compound  symmetry  case  functional  remark  result
MnCo2Ge  Fm-3m, cubic  Mn-site Al, 1 in every 8 substituted  PBEsol  -  substitutional energy -0.54 eV
Hf2MnIr  Fm-3m, cubic  Ir-site Co, 1 in every 8 substituted  PBEsol  -  substitutional energy 1.33 eV
(001) Sc5SnBi4 surface  I4/m, tetragonal  8.9 Å slab  HISS  -  work function 4.70 eV
Cd4ZnSSe4  R3m  (11-20) surface, 8.4 Å film  HSE06  -  electron affinity (EA) 3.96 eV
(100) Ag2SiS3 surface  Cmc21, orthorhombic  17.1 Å slab  HSE06  -  theoretical bandgap energy 2.72 eV
Zr4N  Cmce  (110) surface, 8.4 Å film  LDA  doubtful: it includes the strain energy of another functional's geometry  surface formation energy 2.51 J m⁻²
Mg2Cd3Se3Te2  R3m  (11-20) surface, 4.4 Å film  HSE06  -  ionization energy 6.33 eV
B2 TiRu  Pm-3m  -  PBEsol+DMFT  -  maximum long-time d-shell magnetic moment in the paramagnetic phase 0.039 μB; max. instantaneous d moment 1.556 μB; quasiparticle mass renormalisation 1.114
NaLiTe  Pnma, orthorhombic  Te-site Br, 1 in every 8 substituted  r²SCAN  doubtful  total spin magnetic moment of the cell 0.454 μB; largest atomic spin magnetic moment 0.010 μB
SnSi11  Pm, monoclinic  Si-site As (site 6 of 11), 1 in every 22 substituted  HSE06  doubtful: it includes the strain energy of another functional's geometry  substitutional energy 0.46 eV
(0001) MnFe2Ni2 surface  R-3m, rhombohedral  4.0 Å slab  PBEsol  -  work function 3.81 eV
(11-20) YScSe2 surface  R3m, rhombohedral  7.6 Å slab  BEEF-vdW  -  work function 3.45 eV